compound; space group; functional; volume per atom [Å³/atom]
Al4Ga2AsP5; P1; PET-MAD-S 1.6+D3(BJ) (machine-learned potential); 21
KNa2VO4; I-42m, #121; PET-OMat-S+D3(BJ) (machine-learned potential); 15
ordered Mg0.75Hg0.25Se; P-43m, #215; PBE0; 27
ZrV3Co2; Fmm2, #42; DFT-PBEsol; 13
ordered Cd0.5Zn0.5PbAs2; I-4, #82; DFT-PBEsol; 28
Ta6VFe; I4/mmm, #139; PET-OMat-S (machine-learned potential); 17
V2Pd3; I4/mmm, #139; DFT-PBEsol; 14
SrRuFeGe2; I-4m2, #119; DFT-r2SCAN; 19